Task: estimate the scalar-relativistic r²SCAN result for the Nb–Xe pair (neutral atoms, isolated) (lowest electronic state found).
Answer: splitting between the two lowest-energy electron configurations found (R = 1.3 Å) 0.02 eV, splitting between the two lowest-energy electron configurations found (R = 1.4 Å) 0.12 eV, splitting between the two lowest-energy electron configurations found (R = 1.5 Å) 0.04 eV, splitting between the two lowest-energy electron configurations found (R = 1.6 Å) 0.15 eV, splitting between the two lowest-energy electron configurations found (R = 1.8 Å) 0.51 eV and splitting between the two lowest-energy electron configurations found (R = 2 Å) 0.63 eV

Q: What does scalar-relativistic r²SCAN give for the Si–Ag pair (neutral atoms, isolated) (lowest electronic state found)?
A: The splitting between the two lowest-energy electron configurations found (R = 0.3 Å) is 0.11 eV, the splitting between the two lowest-energy electron configurations found (R = 0.35 Å) is 0.01 eV, the splitting between the two lowest-energy electron configurations found (R = 0.4 Å) is 0.12 eV, the splitting between the two lowest-energy electron configurations found (R = 0.8 Å) is 0.28 eV, the splitting between the two lowest-energy electron configurations found (R = 1.2 Å) is 0.73 eV and the splitting between the two lowest-energy electron configurations found (R = 1.3 Å) is 0.41 eV.

Q: What does scalar-relativistic r²SCAN give for an isolated pair of neutral Br and Hf atoms (lowest electronic state found)?
A: The splitting between the two lowest-energy electron configurations found (R = 0.4 Å) is 0.65 eV, the splitting between the two lowest-energy electron configurations found (R = 0.45 Å) is 0.10 eV, the splitting between the two lowest-energy electron configurations found (R = 0.5 Å) is 0.27 eV, the splitting between the two lowest-energy electron configurations found (R = 1 Å) is 0.04 eV, the splitting between the two lowest-energy electron configurations found (R = 1.2 Å) is 0.85 eV and the splitting between the two lowest-energy electron configurations found (R = 1.3 Å) is 0.37 eV.

Q: What does scalar-relativistic r²SCAN give for the Rb–Ir pair (neutral atoms, isolated) (lowest electronic state found)?
A: The splitting between the two lowest-energy electron configurations found (R = 0.35 Å) is 0.35 eV, the splitting between the two lowest-energy electron configurations found (R = 0.4 Å) is 0.12 eV, the splitting between the two lowest-energy electron configurations found (R = 1.8 Å) is 0.93 eV, the splitting between the two lowest-energy electron configurations found (R = 2 Å) is 0.13 eV, the splitting between the two lowest-energy electron configurations found (R = 2.2 Å) is 0.76 eV and the splitting between the two lowest-energy electron configurations found (R = 2.4 Å) is 0.48 eV.

Q: What does scalar-relativistic r²SCAN give for an isolated pair of neutral Ne and Ti atoms (lowest electronic state found)?
A: The splitting between the two lowest-energy electron configurations found (R = 0.8 Å) is 0.07 eV, the splitting between the two lowest-energy electron configurations found (R = 0.9 Å) is 0.35 eV, the splitting between the two lowest-energy electron configurations found (R = 1 Å) is 0.62 eV, the splitting between the two lowest-energy electron configurations found (R = 1.1 Å) is 0.75 eV, the splitting between the two lowest-energy electron configurations found (R = 1.2 Å) is 0.59 eV and the splitting between the two lowest-energy electron configurations found (R = 1.3 Å) is 0.24 eV.

Q: What does scalar-relativistic r²SCAN give for the Zr–Tl pair (neutral atoms, isolated) (lowest electronic state found)?
A: The splitting between the two lowest-energy electron configurations found (R = 1.5 Å) is 0.15 eV, the splitting between the two lowest-energy electron configurations found (R = 1.6 Å) is 0.03 eV, the splitting between the two lowest-energy electron configurations found (R = 1.8 Å) is 0.03 eV, the splitting between the two lowest-energy electron configurations found (R = 2 Å) is 0.02 eV, the splitting between the two lowest-energy electron configurations found (R = 2.2 Å) is 0.33 eV and the splitting between the two lowest-energy electron configurations found (R = 2.4 Å) is 0.41 eV.

Task: estimate the scalar-relativistic r²SCAN result for the In–Pt pair (neutral atoms, isolated) (lowest electronic state found).
Answer: splitting between the two lowest-energy electron configurations found (R = 0.4 Å) 0.38 eV, splitting between the two lowest-energy electron configurations found (R = 0.45 Å) 0.85 eV, splitting between the two lowest-energy electron configurations found (R = 0.5 Å) 0.83 eV, splitting between the two lowest-energy electron configurations found (R = 1 Å) 0.15 eV, splitting between the two lowest-energy electron configurations found (R = 1.1 Å) 0.26 eV and splitting between the two lowest-energy electron configurations found (R = 1.2 Å) 0.76 eV

Task: estimate the scalar-relativistic r²SCAN result for the V–Os pair (neutral atoms, isolated) (lowest electronic state found).
Answer: splitting between the two lowest-energy electron configurations found (R = 0.7 Å) 0.56 eV, splitting between the two lowest-energy electron configurations found (R = 0.8 Å) 0.73 eV, splitting between the two lowest-energy electron configurations found (R = 0.9 Å) 0.68 eV, splitting between the two lowest-energy electron configurations found (R = 1 Å) 0.57 eV, splitting between the two lowest-energy electron configurations found (R = 1.1 Å) 0.37 eV and splitting between the two lowest-energy electron configurations found (R = 1.2 Å) 0.09 eV

Task: estimate the scalar-relativistic r²SCAN result for the Ni–Hg pair (neutral atoms, isolated) (lowest electronic state found).
Answer: splitting between the two lowest-energy electron configurations found (R = 0.35 Å) 0.23 eV, splitting between the two lowest-energy electron configurations found (R = 0.4 Å) 0.40 eV, splitting between the two lowest-energy electron configurations found (R = 0.45 Å) 0.19 eV, splitting between the two lowest-energy electron configurations found (R = 0.8 Å) 0.69 eV, splitting between the two lowest-energy electron configurations found (R = 0.9 Å) 0.19 eV and splitting between the two lowest-energy electron configurations found (R = 1 Å) 0.61 eV

Q: What does scalar-relativistic r²SCAN give for an isolated pair of neutral Zn and Pd atoms (lowest electronic state found)?
A: The splitting between the two lowest-energy electron configurations found (R = 0.3 Å) is 0.96 eV, the splitting between the two lowest-energy electron configurations found (R = 0.35 Å) is 0.86 eV, the splitting between the two lowest-energy electron configurations found (R = 0.4 Å) is 0.07 eV, the splitting between the two lowest-energy electron configurations found (R = 0.5 Å) is 0.30 eV, the splitting between the two lowest-energy electron configurations found (R = 0.8 Å) is 0.95 eV and the splitting between the two lowest-energy electron configurations found (R = 0.9 Å) is 0.37 eV.

Q: What does scalar-relativistic r²SCAN give for the P–La pair (neutral atoms, isolated) (lowest electronic state found)?
A: The splitting between the two lowest-energy electron configurations found (R = 2.2 Å) is 0.76 eV.

Task: estimate the scalar-relativistic r²SCAN result for the Sr–Sb pair (neutral atoms, isolated) (lowest electronic state found).
Answer: splitting between the two lowest-energy electron configurations found (R = 0.7 Å) 0.11 eV, splitting between the two lowest-energy electron configurations found (R = 0.8 Å) 0.72 eV, splitting between the two lowest-energy electron configurations found (R = 1.2 Å) 0.61 eV, splitting between the two lowest-energy electron configurations found (R = 1.3 Å) 0.04 eV, splitting between the two lowest-energy electron configurations found (R = 1.4 Å) 0.47 eV and splitting between the two lowest-energy electron configurations found (R = 1.5 Å) 0.90 eV

Task: estimate the scalar-relativistic r²SCAN result for a neutral Hf atom interacting with a second neutral Hf atom in vacuum (lowest electronic state found).
Answer: splitting between the two lowest-energy electron configurations found (R = 0.4 Å) 0.79 eV, splitting between the two lowest-energy electron configurations found (R = 0.45 Å) 0.06 eV, splitting between the two lowest-energy electron configurations found (R = 0.8 Å) 0.49 eV, splitting between the two lowest-energy electron configurations found (R = 0.9 Å) 0.90 eV, splitting between the two lowest-energy electron configurations found (R = 1 Å) 0.90 eV and splitting between the two lowest-energy electron configurations found (R = 1.1 Å) 0.93 eV

Task: estimate the scalar-relativistic r²SCAN result for the Rh–Tl pair (neutral atoms, isolated) (lowest electronic state found).
Answer: splitting between the two lowest-energy electron configurations found (R = 0.4 Å) 0.27 eV, splitting between the two lowest-energy electron configurations found (R = 0.45 Å) 0.06 eV, splitting between the two lowest-energy electron configurations found (R = 0.5 Å) 0.77 eV, splitting between the two lowest-energy electron configurations found (R = 1 Å) 0.11 eV, splitting between the two lowest-energy electron configurations found (R = 1.1 Å) 0.11 eV and splitting between the two lowest-energy electron configurations found (R = 1.2 Å) 0.41 eV

Q: What does scalar-relativistic r²SCAN give for the Ar–W pair (neutral atoms, isolated) (lowest electronic state found)?
A: The splitting between the two lowest-energy electron configurations found (R = 1.8 Å) is 0.75 eV, the splitting between the two lowest-energy electron configurations found (R = 2 Å) is 0.16 eV, the splitting between the two lowest-energy electron configurations found (R = 2.2 Å) is 0.29 eV, the splitting between the two lowest-energy electron configurations found (R = 2.4 Å) is 0.59 eV, the splitting between the two lowest-energy electron configurations found (R = 2.6 Å) is 0.73 eV and the splitting between the two lowest-energy electron configurations found (R = 2.8 Å) is 0.77 eV.

Task: estimate the scalar-relativistic r²SCAN result for the Cr–Mn pair (neutral atoms, isolated) (lowest electronic state found).
Answer: splitting between the two lowest-energy electron configurations found (R = 0.9 Å) 0.37 eV, splitting between the two lowest-energy electron configurations found (R = 1 Å) 0.23 eV, splitting between the two lowest-energy electron configurations found (R = 1.1 Å) 0.17 eV, splitting between the two lowest-energy electron configurations found (R = 1.2 Å) 0.06 eV, splitting between the two lowest-energy electron configurations found (R = 1.3 Å) 0.01 eV and splitting between the two lowest-energy electron configurations found (R = 1.4 Å) 0.02 eV

Task: estimate the scalar-relativistic r²SCAN result for an isolated pair of neutral K and Rb atoms (lowest electronic state found).
Answer: splitting between the two lowest-energy electron configurations found (R = 2.2 Å) 0.99 eV, splitting between the two lowest-energy electron configurations found (R = 2.4 Å) 0.86 eV, splitting between the two lowest-energy electron configurations found (R = 2.6 Å) 0.78 eV, splitting between the two lowest-energy electron configurations found (R = 2.8 Å) 0.74 eV, splitting between the two lowest-energy electron configurations found (R = 3 Å) 0.70 eV and splitting between the two lowest-energy electron configurations found (R = 3.25 Å) 0.67 eV

Task: estimate the scalar-relativistic r²SCAN result for an isolated pair of neutral Mg and As atoms (lowest electronic state found).
Answer: splitting between the two lowest-energy electron configurations found (R = 0.2 Å) 0.17 eV, splitting between the two lowest-energy electron configurations found (R = 1.3 Å) 0.94 eV, splitting between the two lowest-energy electron configurations found (R = 1.4 Å) 0.53 eV, splitting between the two lowest-energy electron configurations found (R = 1.5 Å) 0.11 eV, splitting between the two lowest-energy electron configurations found (R = 1.6 Å) 0.29 eV and splitting between the two lowest-energy electron configurations found (R = 1.8 Å) 0.98 eV

Task: estimate the scalar-relativistic r²SCAN result for the He–Ti pair (neutral atoms, isolated) (lowest electronic state found).
Answer: splitting between the two lowest-energy electron configurations found (R = 1.5 Å) 0.64 eV, splitting between the two lowest-energy electron configurations found (R = 1.6 Å) 0.53 eV, splitting between the two lowest-energy electron configurations found (R = 1.8 Å) 0.37 eV, splitting between the two lowest-energy electron configurations found (R = 2 Å) 0.25 eV, splitting between the two lowest-energy electron configurations found (R = 2.2 Å) 0.17 eV and splitting between the two lowest-energy electron configurations found (R = 2.4 Å) 0.11 eV

Task: estimate the scalar-relativistic r²SCAN result for the La–Os pair (neutral atoms, isolated) (lowest electronic state found).
Answer: splitting between the two lowest-energy electron configurations found (R = 0.4 Å) 0.46 eV, splitting between the two lowest-energy electron configurations found (R = 0.45 Å) 0.70 eV, splitting between the two lowest-energy electron configurations found (R = 0.5 Å) 0.70 eV, splitting between the two lowest-energy electron configurations found (R = 0.6 Å) 0.69 eV, splitting between the two lowest-energy electron configurations found (R = 0.7 Å) 0.36 eV and splitting between the two lowest-energy electron configurations found (R = 0.8 Å) 0.12 eV

Task: estimate the scalar-relativistic r²SCAN result for the Nb–Re pair (neutral atoms, isolated) (lowest electronic state found).
Answer: splitting between the two lowest-energy electron configurations found (R = 0.4 Å) 0.26 eV, splitting between the two lowest-energy electron configurations found (R = 0.45 Å) 0.08 eV, splitting between the two lowest-energy electron configurations found (R = 0.5 Å) 0.42 eV, splitting between the two lowest-energy electron configurations found (R = 0.6 Å) 0.01 eV, splitting between the two lowest-energy electron configurations found (R = 0.7 Å) 0.21 eV and splitting between the two lowest-energy electron configurations found (R = 0.8 Å) 0.16 eV

Task: estimate the scalar-relativistic r²SCAN result for the La–Ta pair (neutral atoms, isolated) (lowest electronic state found).
Answer: splitting between the two lowest-energy electron configurations found (R = 1.5 Å) 0.31 eV, splitting between the two lowest-energy electron configurations found (R = 1.6 Å) 0.54 eV, splitting between the two lowest-energy electron configurations found (R = 1.8 Å) 0.50 eV, splitting between the two lowest-energy electron configurations found (R = 2 Å) 0.06 eV and splitting between the two lowest-energy electron configurations found (R = 2.2 Å) 0.49 eV

Task: estimate the scalar-relativistic r²SCAN result for the Cd–Sn pair (neutral atoms, isolated) (lowest electronic state found).
Answer: splitting between the two lowest-energy electron configurations found (R = 0.5 Å) 0.81 eV, splitting between the two lowest-energy electron configurations found (R = 1.1 Å) 0.22 eV, splitting between the two lowest-energy electron configurations found (R = 1.2 Å) 0.40 eV, splitting between the two lowest-energy electron configurations found (R = 1.3 Å) 0.32 eV, splitting between the two lowest-energy electron configurations found (R = 1.4 Å) 0.80 eV and splitting between the two lowest-energy electron configurations found (R = 2 Å) 1 eV

Task: estimate the scalar-relativistic r²SCAN result for the Ga–Ba pair (neutral atoms, isolated) (lowest electronic state found).
Answer: splitting between the two lowest-energy electron configurations found (R = 0.8 Å) 0.15 eV, splitting between the two lowest-energy electron configurations found (R = 0.9 Å) 0.59 eV, splitting between the two lowest-energy electron configurations found (R = 1 Å) 0.86 eV, splitting between the two lowest-energy electron configurations found (R = 1.1 Å) 0.95 eV, splitting between the two lowest-energy electron configurations found (R = 1.6 Å) 0.99 eV and splitting between the two lowest-energy electron configurations found (R = 1.8 Å) 0.71 eV

Task: estimate the scalar-relativistic r²SCAN result for an isolated pair of neutral Rb and Zr atoms (lowest electronic state found).
Answer: splitting between the two lowest-energy electron configurations found (R = 2.2 Å) 0.28 eV, splitting between the two lowest-energy electron configurations found (R = 2.4 Å) 0.24 eV, splitting between the two lowest-energy electron configurations found (R = 2.6 Å) 0.18 eV, splitting between the two lowest-energy electron configurations found (R = 2.8 Å) 0.22 eV and splitting between the two lowest-energy electron configurations found (R = 3 Å) 0.21 eV

Task: estimate the scalar-relativistic r²SCAN result for the Sr–Re pair (neutral atoms, isolated) (lowest electronic state found).
Answer: splitting between the two lowest-energy electron configurations found (R = 0.35 Å) 0.51 eV, splitting between the two lowest-energy electron configurations found (R = 0.4 Å) 0.12 eV, splitting between the two lowest-energy electron configurations found (R = 1 Å) 0.92 eV, splitting between the two lowest-energy electron configurations found (R = 1.3 Å) 0.20 eV, splitting between the two lowest-energy electron configurations found (R = 1.4 Å) 0.47 eV and splitting between the two lowest-energy electron configurations found (R = 1.5 Å) 0.95 eV

Task: estimate the scalar-relativistic r²SCAN result for the Sc–Ba pair (neutral atoms, isolated) (lowest electronic state found).
Answer: splitting between the two lowest-energy electron configurations found (R = 1.2 Å) 0.56 eV, splitting between the two lowest-energy electron configurations found (R = 1.4 Å) 0.33 eV, splitting between the two lowest-energy electron configurations found (R = 1.5 Å) 0.22 eV, splitting between the two lowest-energy electron configurations found (R = 1.6 Å) 0.49 eV, splitting between the two lowest-energy electron configurations found (R = 1.8 Å) 0.65 eV and splitting between the two lowest-energy electron configurations found (R = 2 Å) 0.34 eV

Q: What does scalar-relativistic r²SCAN give for an isolated pair of neutral Mg and Tl atoms (lowest electronic state found)?
A: The splitting between the two lowest-energy electron configurations found (R = 0.25 Å) is 0.06 eV, the splitting between the two lowest-energy electron configurations found (R = 0.35 Å) is 0.46 eV, the splitting between the two lowest-energy electron configurations found (R = 0.45 Å) is 0.15 eV, the splitting between the two lowest-energy electron configurations found (R = 0.9 Å) is 0.68 eV, the splitting between the two lowest-energy electron configurations found (R = 1 Å) is 0.98 eV and the splitting between the two lowest-energy electron configurations found (R = 1.3 Å) is 0.97 eV.

Task: estimate the scalar-relativistic r²SCAN result for the He–Sc pair (neutral atoms, isolated) (lowest electronic state found).
Answer: splitting between the two lowest-energy electron configurations found (R = 2.4 Å) 0.13 eV, splitting between the two lowest-energy electron configurations found (R = 2.6 Å) 0.11 eV, splitting between the two lowest-energy electron configurations found (R = 2.8 Å) 0.08 eV, splitting between the two lowest-energy electron configurations found (R = 3 Å) 0.05 eV, splitting between the two lowest-energy electron configurations found (R = 3.25 Å) 0.03 eV and splitting between the two lowest-energy electron configurations found (R = 3.5 Å) 0.02 eV

Task: estimate the scalar-relativistic r²SCAN result for the He–Sr pair (neutral atoms, isolated) (lowest electronic state found).
Answer: splitting between the two lowest-energy electron configurations found (R = 0.07 Å) 0.13 eV, splitting between the two lowest-energy electron configurations found (R = 0.1 Å) 0.03 eV, splitting between the two lowest-energy electron configurations found (R = 0.125 Å) 0.32 eV, splitting between the two lowest-energy electron configurations found (R = 0.15 Å) 0.43 eV, splitting between the two lowest-energy electron configurations found (R = 0.2 Å) 0.32 eV and splitting between the two lowest-energy electron configurations found (R = 0.25 Å) 0.15 eV

Q: What does scalar-relativistic r²SCAN give for the Mg–Sb pair (neutral atoms, isolated) (lowest electronic state found) (remark: the basis may hold a barely bound electron too tightly)?
A: The splitting between the two lowest-energy electron configurations found (R = 0.4 Å) is 0.72 eV.

Task: estimate the scalar-relativistic r²SCAN result for the Ar–Sb pair (neutral atoms, isolated) (lowest electronic state found).
Answer: splitting between the two lowest-energy electron configurations found (R = 0.9 Å) 0.20 eV, splitting between the two lowest-energy electron configurations found (R = 2.2 Å) 0.74 eV, splitting between the two lowest-energy electron configurations found (R = 2.4 Å) 0.02 eV, splitting between the two lowest-energy electron configurations found (R = 2.6 Å) 0.53 eV and splitting between the two lowest-energy electron configurations found (R = 2.8 Å) 0.93 eV